{"compound": "In3P2As(100)", "space_group": "I-4m2, No. 119", "system": "d_slab = 6.4 Å", "method": "PBEsol+D3", "remark": "doubtful: it includes the strain energy of another functional's geometry", "surface energy γ [J m-2]": 0.8}
{"compound": "CdSnI3Br", "space_group": "Cm, No. 8", "system": "2D form, 2 monolayers", "method": "DFT (LDA)", "calculated lowest direct band-gap energy E_dir [eV]": 2.033}
{"compound": "ordered Ga0.5Al0.5N(11-20)", "space_group": "P3m1, No. 156", "system": "d_slab = 7.8 Å", "method": "HSE06@PBE", "calculated energy gap [eV]": 3.5}
{"compound": "HfZrSe2Te2", "space_group": "Cm, No. 8", "system": "2D form, layer number N = 1", "method": "rev-vdW-DF2", "energy of cleavage [J m-2]": 0.3}
{"compound": "FeB-type YNi(001)", "system": "d_slab = 8.1 Å", "method": "DFT-PBEsol", "WF [eV]": 3.1}
{"compound": "MgO (magnesia)", "system": "(001)-oriented slab, ≈8 Å thick, O → S substitution at the outermost O sites", "method": "DFT (LDA)", "electron affinity χ [eV]": 4.3}
{"compound": "RbKHgO2", "space_group": "Cmcm, No. 63", "method": "MACE-MPA-0 (machine-learned potential)", "enthalpy of formation [eV per atom]": -1.2}
{"compound": "cubic trivanadium silicide", "system": "neutral silicon-on-vanadium antisite, periodic cell with 32 atoms", "method": "DFT-r2SCAN", "average displacement of first-nearest-neighbor atoms away from the defect site [angstrom]": 0.024, "maximum host-atom displacement Δr_max [angstrom]": 0.086}
{"compound": "HfSSe", "space_group": "P2_1/m, No. 11", "system": "2D form, layer number N = 1", "method": "HSEsol", "valence band maximum below the vacuum level [eV]": 6.4}
{"compound": "CuMnAs(100)", "space_group": "P4/nmm, No. 129", "system": "d_slab = 7.1 Å", "method": "DFT-PBE", "remark": "not the ground state", "WF [eV]": 4.3}
{"compound": "PtPdGe2", "space_group": "Pmn2_1, No. 31", "method": "DFT-PBE", "unit-cell parameter a [angstrom]": 3.693, "b lattice parameter [angstrom]": 5.817, "unit-cell parameter c [angstrom]": 6.235, "crystal density [g/cm3]": 11.08, "average distance from each atom to its closest neighbor [angstrom]": 2.513, "shortest interatomic contact [angstrom]": 2.507}
{"compound": "Ta2AgCu3", "space_group": "P3m1, No. 156", "system": "tungsten incorporated on the tantalum sublattice (next to 3 Ag, 3 Cu and 6 Ta), 12.5% W-doped", "method": "DFT-PBEsol", "density of states within about 0.4 eV of the Fermi energy [states/eV per atom]": 0.564}
{"compound": "WSeTe", "system": "2D form", "method": "DFT-HSE06", "electron affinity χ [eV]": 3.4}
{"compound": "Na2HgO2", "space_group": "I4/mmm", "system": "Li substituting for Na, 1 in 10", "method": "HSE06@PBE", "calculated largest Eg near the Fermi energy [eV]": 3.171, "calculated E_LUMO − E_HOMO [eV]": 3.171}
{"compound": "Pb3C2Ge", "space_group": "P3m1, No. 156", "method": "DFT (LDA)", "remark": "doubtful: it includes the strain energy of another functional's geometry", "enthalpy of formation [eV per atom]": 1.3}
{"compound": "α-GeTe", "space_group": "R3m", "system": "(11-20) surface, 12.5 Å film", "method": "DFT-PBEsol", "calculated lowest direct band-gap energy E_dir [eV]": 0.630}
{"compound": "SiC (carborundum)", "space_group": "P6_3/mmc, No. 194", "system": "(10-10)-oriented surface, d_slab = 12.4 Å", "method": "DFT-PBEsol", "remark": "doubtful: it includes the strain energy of another functional's geometry", "surface energy γ [J m-2]": 3.3, "experiment": "SiC (phase not stated): mean surface energy = 2.8 J/m² (ceramic)"}
{"compound": "skippenite (Bi2Se2Te)", "space_group": "R-3m, No. 166", "method": "r2SCAN+D3(BJ)", "unit-cell parameter a [angstrom]": 4.235, "unit-cell parameter c [angstrom]": 29.78, "experiment": "a = 4.183, c = 29.12 Å (skippenite)"}
{"compound": "ordered Sn0.5Ge0.5Se(110)", "space_group": "Cmc2_1, No. 36", "system": "d_slab = 12.5 Å", "method": "SCAN", "electron affinity χ [eV]": 3.7}
{"compound": "ordered Zr0.5Ti0.5Ge(010)", "space_group": "Amm2, No. 38", "system": "d_slab = 3.9 Å", "method": "DFT (LDA)", "surface energy γ [J m-2]": 2.0}
{"compound": "high-temperature tetragonal niobium oxide phosphate", "system": "neutral niobium monovacancy, 28-atom cell, chemical potentials of the pure elements", "method": "WC", "remark": "doubtful: it includes the strain energy of another functional's geometry", "formation energy E_f [eV]": 18.5}
{"compound": "In2Ga2P2SbAs", "space_group": "Cm, No. 8", "method": "PBE+D3(BJ)", "remark": "doubtful: it includes the strain energy of another functional's geometry", "enthalpy of formation [eV per atom]": -0.2}
{"compound": "AlIn5As6(010)", "space_group": "Cm, No. 8", "system": "d_slab = 19.2 Å", "method": "DFT-PBE", "electron affinity χ [eV]": 4.2}
{"compound": "W2AlN(10-10)", "space_group": "P6_3/mmc, No. 194", "system": "d_slab = 4.9 Å", "method": "DFT-r2SCAN", "density of states within about 0.2 eV of the Fermi energy [states/eV per atom]": 0.714}